First-principles data

We ran r2SCAN+rVV10 on BCl3 adsorbed on H/Si<sub>0.5</sub>Ge<sub>0.5</sub>(100)-(2×1) (two H per dimer, one on each atom) (1.22 nm² cell) (remark: not checked against measurements; one random arrangement of the alloy) and found that its energy change on adsorption of the intact molecule (negative if bound) is -0.29 eV. We ran r2SCAN+rVV10 on Ga-doped, O-deficient anatase TiO<sub>2</sub> (2 Ga_Ti + 1 V_O in 24 f.u.) (lowest arrangement found, stress-free) (remark: this method missed its lab check; these methods wrongly put other TiO2 phases below rutile) and found that its ΔE<sub>tot</sub> w.r.t. the rutile-type phase is 6.2 meV per formula unit. When the reaction MoCl5 → MoCl4* + Cl* at a full inhibitor layer of 1-hexyne (bound by BuCCH → C6H9* + ½ H2; 5.6 per nm²), less one molecule per cell, on bare TiN(100) slab (1.78 nm² cell) is calculated with optB88-vdW//r2SCAN+rVV10 (remark: not checked against measurements; from a constrained structure, not a true saddle; the inhibitors move aside, over an unknown barrier; the top may be a constrained point on the way into the layer), the E<sub>TS</sub> relative to the separated reactants is -1.01 eV and the shift of the transition-state energy by the inhibitor, inhibited less uninhibited surface, each at its best site is 4.05 eV. We ran r2SCAN ΔSCF on r2SCAN+rVV10 geometries on a C atom (bonded to H and 2 C, and to Ir of the surface; one of 6 alike) of intact adsorbed benzene on Ir(111) (clean surface) (coverage 0.98 per nm²) (remark: its lab check passed, but had no case like this) and found that its C 1s binding energy (referenced to the Fermi level, calibrated to one measured line) is 284.25 eV.